formula, symmetry, theory, ion-clamped dielectric constant from the r2SCAN meta-GGA
trigonal BeTiN₂, P3m1, "r2SCAN, on the structure from r2SCANh", 9.30